Computed values

a-InGaZnO4:H_i, sample #2, 168 atoms
functional: HSE06 (relaxed in HSE06) + transition-state theory with r2SCAN prefactors
remark: a learned potential made the glass; the activation energy is too high, to judge by measurements
activation energy of the defect's diffusivity (charge +1, 100 to 400 °C): 1.09 eV
log10 of the diffusivity's Arrhenius prefactor in cm²/s (charge +1, 100 to 400 °C): -2.0